Computed values

At the rev-vdW-DF2 level, Ti(NH2)CpCl adsorbed on N/Ti-terminated TiN(100) shows a d(Ti–Cl) in the adsorbate of 2.37 Å and a d(Ti–N) in the adsorbate of 2.06 Å.